DFT results

DD-RSH-CAM gives interstitial O in Zn4SeS3 (P-43m) (an ordered alloy) a distance from the O atom to its nearest neighbour, S (charge +2) of 1.56 Å, a distance from the O atom to its nearest neighbour, S (charge +1) of 1.54 Å, a distance from the O atom to its nearest neighbour, S (charge 0) of 1.63 Å and a distance from the O atom to its nearest neighbour, Zn (charge -2) of 1.96 Å.